Q: What does HSE06 give for an O vacancy in amorphous InGaZnO4 (cooled at 3 K/ps) (168-atom sample no. 1, Fermi level at the conduction band minimum, against ½O2) (remark: a learned potential made the glass; not checked against measurements; the highest saddle's energy is only estimated)?
A: The formation plus migration energy for long-range diffusion, from the lowest-energy site, charge state +2 is 3.69 eV.